## amorphous In-Zn oxide (In:Zn = 2:1), In atom (bonded to 6 O; 3.50 Å from the defect) at an O vacancy (charge +2; the missing O was bonded to 3 In; nearest metals In at 2.4 Å, In at 2.5 Å, Zn at 2.8 Å, In at 3.2 Å and In at 3.4 Å)
HSE06 on r2SCAN geometries results
remark: such values missed their lab check, which had only other elements; a learned potential made the glass
C_Q(¹¹⁵In): -298 MHz

## amorphous indium zinc oxide with an atomic In:Zn ratio of 5:1, In atom (bonded to 5 O; 3.58 Å from the defect) at interstitial H (charge +1; as a hydroxyl; nearest metals Zn at 2.4 Å, In at 2.6 Å, In at 2.7 Å, In at 3.0 Å and In at 3.1 Å)
DFT-r2SCAN results
remark: such values missed their lab check, which had only other elements; a learned potential made the glass; the sign means little, as η is near 1
C_Q(¹¹⁵In): 183 MHz
asymmetry parameter η of the electric field gradient tensor: 0.94

## amorphous indium gallium oxide with an atomic In:Ga ratio of 2:1, In atom (bonded to 6 O at 2.13 to 2.24 Å), non-defective cell, melt-quench realization 5
r2SCAN with semicore states results
remark: such values missed their lab check, which had only other elements; a learned potential made the glass
C_Q(¹¹⁵In): -164 MHz